First-principles data

When an ordered alloy with Zn on 1 of 16 Si sites in Si [Fd-3m] (neutral Si15Zn cell of symmetry F-43m, in tension along [111], other stresses relaxed) is calculated with r2SCAN, the interatomic distance for the most elongated Si–Si neighbor pair under 0% tensile strain is 2.362 Å, the interatomic distance for the most elongated Si–Si neighbor pair under 1% tensile strain is 2.376 Å, the interatomic distance for the most elongated Si–Si neighbor pair under 2.5% tensile strain is 2.396 Å, the interatomic distance for the most elongated Si–Si neighbor pair under 5% tensile strain is 2.433 Å, the interatomic distance for the most elongated Si–Si neighbor pair under 7.5% tensile strain is 2.479 Å and the interatomic distance for the most elongated Si–Si neighbor pair under 10% tensile strain is 2.534 Å.